DFT results

## hydroxylated monoclinic ZrO2(-111), with 4.5 bridging OH per nm², reaction O-H* + TiCl4 → O-TiCl3* + HCl (first ligand exchange), 1.33 nm² cell
transition-state theory on r²SCAN+rVV10 results
remark: this method missed its lab check on barriers
log10 of the rate coefficient in s⁻¹ for crossing the barrier out of the adsorbed state at 100 °C: 1.9
log10 of the rate coefficient in s⁻¹ for crossing the barrier out of the adsorbed state at 200 °C: 4.1
log10 of the rate coefficient in s⁻¹ for crossing the barrier out of the adsorbed state at 300 °C: 5.6
log10 of the rate coefficient in s⁻¹ for crossing the barrier out of the adsorbed state at 400 °C: 6.6

## bare Si₀.₅Ge₀.₅(001)-2×1 surface, reaction SiH2Cl2(g) → SiHCl2* + H* (dissociative adsorption) at the two atoms of one dimer (bare Si and bare Si), periodic surface cell, 2.46 nm²
transition-state theory on rev-vdW-DF2//r²SCAN+rVV10 results
remark: r2SCAN+rVV10 missed its lab check on barriers; one random arrangement of the alloy
log10 of the rate coefficient in s⁻¹ for crossing the barrier out of the adsorbed state at 800 °C: 10.7
log10 of the rate coefficient in s⁻¹ for crossing the barrier out of the adsorbed state at 1000 °C: 10.9

## hydroxylated α-Al2O3(0001), with 15.3 bridging OH per nm², reaction O-Hf(NEtMe)3* + H2O → O-Hf(NEtMe)2(OH)* + HNEtMe (co-reactant's ligand exchange; following O-H* + Hf(NEtMe)4 → O-Hf(NEtMe)3* + HNEtMe; the grafted Hf is bonded to one O and two OH of the surface), 1.37 nm² cell
transition-state theory on r²SCAN+rVV10 results
remark: this method missed its lab check on barriers
log10 of the rate coefficient in s⁻¹ for crossing the barrier out of the adsorbed state at 300 °C: 6.3
log10 of the rate coefficient in s⁻¹ for crossing the barrier out of the adsorbed state at 400 °C: 7.3

## otherwise H-saturated Si(110), reaction SiH3Cl(g) → SiH3* + Cl* (dissociative adsorption) at two bonded surface atoms (bare Si and bare Si), periodic surface cell, 1.25 nm²
transition-state theory on HSE06-D3(BJ)//r²SCAN+rVV10 with a CCSD(T) cluster correction results
remark: r2SCAN+rVV10 missed its lab check on barriers
log10 of the rate coefficient in s⁻¹ for crossing the barrier out of the adsorbed state at 800 °C: 10.8
log10 of the rate coefficient in s⁻¹ for crossing the barrier out of the adsorbed state at 1000 °C: 10.9

## OH-terminated a-SiO₂, 4.1 OH/nm², etch step (*O)3Si(OH) + HF(g) + NH3(g) → (*O)2SiF(OH) + *OH + NH3(g) (HF breaking the Si-O back bond, with NH3 as the proton's relay), initial Si site coordination: 4 O at 1.60/1.63/1.64/1.64 Å, A_cell = 1.45 nm²
transition-state theory on ωB97M-V//r²SCAN+rVV10 results
remark: r2SCAN+rVV10 missed its lab check on barriers; a higher saddle may lie on the way; one patch of a glass that a learned potential made; one site of one small amorphous model; the products lie above the transition state; the saddle covers only a later part of the step; the surface is metastable, as it has a lower form
log10 of the unimolecular rate constant in s⁻¹ at 25 °C, adsorbed state to transition state: 0.0
log10 of the unimolecular rate constant in s⁻¹ at 250 °C, adsorbed state to transition state: 5.4
log10 of the unimolecular rate constant in s⁻¹ at 600 °C, adsorbed state to transition state: 8.4

## H-covered Si(001)-2×1, reaction H* + H* → H2(g) (recombinative desorption) at neighbouring atoms of two dimers in one row (Si-H and C-H), 2.36 nm² cell
transition-state theory on HSE06-D3(BJ)//r²SCAN+rVV10 with a CCSD(T) cluster correction results
remark: r2SCAN+rVV10 missed its lab check on barriers
log10 of the rate constant in s⁻¹ at 400 °C: -10.5
log10 of the rate constant in s⁻¹ at 600 °C: -5.0
log10 of the rate constant in s⁻¹ at 800 °C: -1.5
log10 of the rate constant in s⁻¹ at 1000 °C: 1.0

## H-passivated In₀.₂₅Ga₀.₇₅N(0001), except at the reaction site, reaction NH2* + H* → NH3(g) (recombinative desorption) at two neighbouring top atoms (Ga-NH2 and Ga-H), H adatoms at 0.75 per surface atom, 1.11 nm² cell
transition-state theory on RPBE//r²SCAN+rVV10 results
remark: r2SCAN+rVV10 missed its lab check on barriers; one random arrangement of the alloy; the products lie above the transition state
log10 of the rate constant in s⁻¹ at 700 °C: 6.9
log10 of the rate constant in s⁻¹ at 900 °C: 8.0
log10 of the rate constant in s⁻¹ at 1100 °C: 8.7

## Cl-covered Mo(110) (3.6 Cl atoms per nm² on the terrace), etch step *MoO2Cl + *Cl → MoO2Cl2(g) (the Mo is an adatom, and takes Cl from the terrace), 1.12 nm^2 surface supercell
transition-state theory on rev-vdW-DF2//r²SCAN+rVV10 results
remark: not checked against measurements; the products lie above the transition state
log10 of the rate constant for crossing the barrier (in s⁻¹) at 25 °C: 3.3
log10 of the rate constant for crossing the barrier (in s⁻¹) at 250 °C: 7.3
log10 of the rate constant for crossing the barrier (in s⁻¹) at 600 °C: 9.4

## β-Si₃N₄(0001) substrate with reactive-site densities of 6.0 NH₂/nm² and 6.0 NH/nm², reaction N-H* + SiMe3Cl → N-SiMe3* + HCl (first ligand exchange), periodic surface cell, 1.50 nm²
transition-state theory on HSE06-D3(BJ)//r²SCAN+rVV10 results
remark: r2SCAN+rVV10 missed its lab check on barriers
log10 of the rate coefficient in s⁻¹ for crossing the barrier out of the adsorbed state at 300 °C: 2.7
log10 of the rate coefficient in s⁻¹ for crossing the barrier out of the adsorbed state at 400 °C: 3.9

## clean Ge(001)-2×1, reaction AsH3(g) → AsH2* + H* (dissociative adsorption; AsH2 goes to the Ge atom and H to the Sn atom) at neighbouring atoms of two dimers in one row (bare Ge and bare Sn), 2.56 nm² cell
transition-state theory on HSE06-D3(BJ)//r²SCAN+rVV10 results
remark: r2SCAN+rVV10 missed its lab check on barriers; the adsorbed state is at another site
log10 of the rate coefficient in s⁻¹ for crossing the barrier out of the adsorbed state at 300 °C: 6.3
log10 of the rate coefficient in s⁻¹ for crossing the barrier out of the adsorbed state at 400 °C: 7.2
log10 of the rate coefficient in s⁻¹ for crossing the barrier out of the adsorbed state at 500 °C: 7.9

## clean (0001) surface of Ru, reaction Me* + H* → CH4 (ligand's removal by adsorbed hydrogen; following CH4 → Me* + H*), periodic surface cell, 1.01 nm²
transition-state theory on rev-vdW-DF2//r²SCAN+rVV10 results
remark: not checked against measurements
log10 of the rate constant in s⁻¹ at 100 °C: -0.8
log10 of the rate constant in s⁻¹ at 200 °C: 2.5
log10 of the rate constant in s⁻¹ at 300 °C: 4.6
log10 of the rate constant in s⁻¹ at 400 °C: 6.1

## GaN(101̄0) clean surface, reaction Zn (adatom) + Ga (top layer) → Zn (top layer) + Ga (adatom) (an adatom's exchange into the top layer), periodic surface cell, 1.32 nm²
transition-state theory on ωB97M-V//r²SCAN+rVV10 results
remark: not checked against measurements
log10 of the rate constant in s⁻¹ at 700 °C: 6.6
log10 of the rate constant in s⁻¹ at 900 °C: 7.7
log10 of the rate constant in s⁻¹ at 1100 °C: 8.4

## 2×1 H/Si(001) surface with one P atom dimerized with the first atom, reaction H* + H* → H2(g) (recombinative desorption) at neighbouring atoms of two dimers in one row (Si-H and Si-H), H-free P, 2.36 nm² cell
transition-state theory on HSE06-D3(BJ)//r²SCAN+rVV10 results
remark: r2SCAN+rVV10 missed its lab check on barriers
log10 of the rate constant in s⁻¹ at 400 °C: -2.9
log10 of the rate constant in s⁻¹ at 600 °C: 1.1
log10 of the rate constant in s⁻¹ at 800 °C: 3.5
log10 of the rate constant in s⁻¹ at 1000 °C: 5.3

## Ge(001)-2×1, otherwise covered with H, at −1.5% in-plane strain, reaction Cl* + H* → HCl(g) (recombinative desorption) with one atom from each of two neighbouring top atoms that aren't dimerised (GeH-Cl and GeH-H), periodic surface cell, 2.48 nm²
transition-state theory on HSE06-D3(BJ)//r²SCAN+rVV10 with a ωB97M-V cluster correction results
remark: r2SCAN+rVV10 missed its lab check on barriers; a lower path may exist
log10 of the rate constant in s⁻¹ at 300 °C: -5.9
log10 of the rate constant in s⁻¹ at 400 °C: -3.0
log10 of the rate constant in s⁻¹ at 500 °C: -0.9

## chlorinated m-HfO₂(1̄11) with 2.3 terminal and 6.9 bridging Cl per nm², etch step *HfCl2 + *O + HF(g) + HF(g) → *HfCl2-F + *O-H + HF(g) (HF splitting its H-F bond over HfCl2 and O, with a second HF as the proton's relay), at a site where one Hf atom starts bonded to O at 1.98, O at 2.03, O at 2.06, O at 2.17, O at 2.31, Cl at 2.42, Cl at 2.73 Å, 1.31 nm² cell
transition-state theory on HSE06-D3(BJ)//r²SCAN+rVV10 results
remark: not checked against measurements; a higher saddle may lie on the way; includes the strain of a crowded layer
log10 of the unimolecular rate constant in s⁻¹ at 25 °C, adsorbed state to transition state: -13.4
log10 of the unimolecular rate constant in s⁻¹ at 250 °C, adsorbed state to transition state: -3.3
log10 of the unimolecular rate constant in s⁻¹ at 600 °C, adsorbed state to transition state: 2.1

## F-covered Nb(110) (3.3 F atoms per nm² on the terrace), etch step *NbF3 + *F → NbF4(g) (the Nb is an adatom, and takes F from the terrace), 1.23 nm^2 surface supercell
transition-state theory on RPBE//r²SCAN+rVV10 results
remark: not checked against measurements; a higher saddle may lie on the way; the initial surface has a lower form; the products lie above the transition state
log10 of the rate constant for crossing the barrier (in s⁻¹) at 25 °C: 9.0
log10 of the rate constant for crossing the barrier (in s⁻¹) at 250 °C: 11.0
log10 of the rate constant for crossing the barrier (in s⁻¹) at 600 °C: 12.1

## Cl-covered Si(001)-2×1, strained by −3.0% in its plane, reaction Sn (second layer) + Si (top layer) → Sn (top layer) + Si (second layer) (direct exchange between the top two layers; the two bonded atoms swap places directly, with no adatom or vacancy to help), 2.22 nm² cell
transition-state theory on RPBE//r²SCAN+rVV10 results
remark: not checked against measurements
log10 of the rate constant in s⁻¹ at 400 °C: -3.0
log10 of the rate constant in s⁻¹ at 600 °C: 0.8
log10 of the rate constant in s⁻¹ at 800 °C: 3.2
log10 of the rate constant in s⁻¹ at 1000 °C: 4.9

## hydroxylated wurtzite ZnO(0001), OH_br density = 5.6 nm⁻² (br = bridging), reaction O-H* + GaMe3 → O-GaMe2* + CH4 (first ligand exchange), periodic surface cell, 1.08 nm²
transition-state theory on r²SCAN+rVV10 results
remark: this method missed its lab check on barriers; a more strongly bound state lies off this path; the polar slab has an unscreened field
log10 of the rate coefficient in s⁻¹ for crossing the barrier out of the adsorbed state at 100 °C: -2.1
log10 of the rate coefficient in s⁻¹ for crossing the barrier out of the adsorbed state at 200 °C: 1.0
log10 of the rate coefficient in s⁻¹ for crossing the barrier out of the adsorbed state at 300 °C: 3.0
log10 of the rate coefficient in s⁻¹ for crossing the barrier out of the adsorbed state at 400 °C: 4.4

## H-passivated AlN(0001), except at the reaction site, reaction NH2* + H* → NH* + H2(g) (elimination from an adsorbed fragment; the group's H leaves with the other site's H) at two neighbouring top atoms (Al-NH2 and Al-H), H adatoms at 0.75 per surface atom, 1.00 nm² cell
transition-state theory on ωB97M-V//r²SCAN+rVV10 results
remark: not checked against measurements; the surface rearranged as it relaxed
log10 of the rate constant in s⁻¹ at 1100 °C: 7.6
log10 of the rate constant in s⁻¹ at 1350 °C: 8.4
log10 of the rate constant in s⁻¹ at 1600 °C: 9.1

## AlN(101̄0) clean surface, reaction Sc (adatom) + Al (top layer) → Sc (top layer) + Al (adatom) (an adatom's exchange into the top layer), periodic surface cell, 1.23 nm²
transition-state theory on r²SCAN+rVV10 results
remark: not checked against measurements
log10 of the rate constant in s⁻¹ at 1100 °C: 7.0
log10 of the rate constant in s⁻¹ at 1350 °C: 8.0
log10 of the rate constant in s⁻¹ at 1600 °C: 8.7

## a-Ta₂O₅ surface with an areal OH density of 4.7 × 10¹⁴ cm⁻², reaction O-H* + HfCl4 → O-HfCl3* + HCl (first ligand exchange), slab area 1.27 nm² per cell
transition-state theory on rev-vdW-DF2//r²SCAN+rVV10 results
remark: r2SCAN+rVV10 missed its lab check on barriers; one patch of a glass that a learned potential made
common logarithm of the rate coefficient in s⁻¹ for reaction from the adsorbed state at T = 100 °C: 5.4
common logarithm of the rate coefficient in s⁻¹ for reaction from the adsorbed state at T = 200 °C: 7.2
common logarithm of the rate coefficient in s⁻¹ for reaction from the adsorbed state at T = 300 °C: 8.3
common logarithm of the rate coefficient in s⁻¹ for reaction from the adsorbed state at T = 400 °C: 9.1

## otherwise clean Si₀.₇₅Ge₀.₂₅(001)(2×1), reaction H* + H* → H2(g) (recombinative desorption) at the two atoms of one dimer (Si-H and Si-H), periodic surface cell, 2.41 nm²
transition-state theory on HSE06-D3(BJ)//r²SCAN+rVV10 results
remark: r2SCAN+rVV10 missed its lab check on barriers; one random arrangement of the alloy
log10 of the rate constant in s⁻¹ at 400 °C: -4.1
log10 of the rate constant in s⁻¹ at 600 °C: 0.0
log10 of the rate constant in s⁻¹ at 800 °C: 2.5
log10 of the rate constant in s⁻¹ at 1000 °C: 4.3

## α-AlF₃(011̄2) carrying one AlF₃ adspecies, ligand transfer F* + AlCl2(CH3) → Cl* + AlFCl(CH3), which hands Cl to the added Al atom (originally bonded to 5 F), 1.92 nm^2 surface supercell
transition-state theory on RPBE//r²SCAN+rVV10 results
remark: r2SCAN+rVV10 missed its lab check on barriers; a higher saddle may lie on the way; a lower path may exist; the barrier may be largely the molecule's release from another site
log10 of the unimolecular rate constant in s⁻¹ at 150 °C, adsorbed state to transition state: -14.3
log10 of the unimolecular rate constant in s⁻¹ at 250 °C, adsorbed state to transition state: -8.9
log10 of the unimolecular rate constant in s⁻¹ at 350 °C, adsorbed state to transition state: -5.3